First-principles data

[DFT-LDA] calcium rhodium gallium germanide (Ca₃RhGa₃Ge₂) in P6̄2m, hexagonal, Va_{Ge}⁰, 27-atom supercell, elemental reference states (remark: doubtful: it includes the strain energy of another functional's geometry): formation energy = 1.29 eV
[OFR2] Mg3YCu8 in Cm, neutral Mg-on-Cu antisite (site 4 of 4), 36-atom cell, from the pure elements (remark: doubtful: it includes the strain energy of another functional's geometry): formation energy = 0.40 eV
[DFT (PBEsol)] UAuCu₄ intermetallic in F4̄3m, cubic, Cu_{U}⁰, 24-atom supercell, elemental reference states (remark: not the ground state): formation energy = 0.79 eV
[DFT-LDA] Si₁₅C in Cmm2, orthorhombic, Cuᵢ⁰, 32-atom simulation cell, Si-rich chemical potentials (remark: doubtful: it includes the strain energy of another functional's geometry): formation energy = 1.04 eV
[PET-OMAD-S (machine-learned potential)] TaPd9Ga2 in P4/mmm, neutral Ta vacancy, 48-atom cell, from the pure elements: formation energy = 3.62 eV
[r2SCAN+SOC] Nb₃V₂C₂N₃ in P3m1, trigonal, neutral vanadium antisite on the niobium site (site 3 of 3), 40-atom supercell, elemental reference states (remark: doubtful: it includes the strain energy of another functional's geometry): formation energy = 0.21 eV
[rVV10] Mo₂S₃Te in P2/m, monoclinic, Teᵢ⁰, 24-atom supercell, elemental reference states (remark: doubtful: the cell, or its vacuum, may be too small for this result): formation energy = 2.48 eV
[HSE06 hybrid DFT] La2AgIn3 in P3m1, neutral La vacancy (site 2 of 2), 36-atom cell, from the pure elements (remark: doubtful: it includes the strain energy of another functional's geometry): formation energy = 3.23 eV
[LAK] MgZn₂SeTe₂ in P3m1, trigonal, Hᵢ⁰, 24-atom supercell, elemental reference states (remark: doubtful: it includes the strain energy of another functional's geometry): formation energy = 1.86 eV
[HSE06 hybrid DFT] Cs2CaCd2S4 in C2/m, neutral Cd vacancy, 36-atom cell, from the pure elements (remark: doubtful: it includes the strain energy of another functional's geometry): formation energy = 4.18 eV
[SevenNet-0 (machine-learned potential)] yttrium scandium indium nitride (Y₂Sc₄InN₇) in C2/m, monoclinic, Va_{N}⁰ (next to 5 Sc and 1 Y), 42-atom supercell, elemental reference states: formation energy = 3.95 eV
[DFT (PBEsol)] MgHfZr₆ intermetallic in P4/mmm, tetragonal, Mg_{Zr}⁰ (next to 4 Hf and 8 Zr), 32-atom supercell, elemental reference states: formation energy = 0.28 eV